Task: estimate the PBEsol result for tetragonal InLiO (indium lithium oxide) in P4/mmm (+3% isotropic strain within the (110) plane) (remark: doubtful).
Answer: energy relative to the unstrained cell 9.727 meV/atom

Task: estimate the PBEsol result for monoclinic ReWMoO$_9$ (rhenium tungsten molybdenum oxide) in P2/m.
Answer: density of states within about 0.4 eV of the Fermi level 0.125 states/eV per atom

Task: estimate the r2SCAN result for tetragonal Pb$_2$BiTaO$_6$ (lead bismuth tantalum oxide) in P4/mmm (at the lattice parameters of Ba$_2$BiTaO$_6$).
Answer: density of states within about 0.2 eV of the Fermi level 0.165 states/eV per atom

Task: estimate the MACE-MPA-0 (machine-learned potential) result for spinel Y$_2$CdSe$_4$.
Answer: lowest optical phonon at the zone centre (negative if imaginary) 50.23 cm⁻¹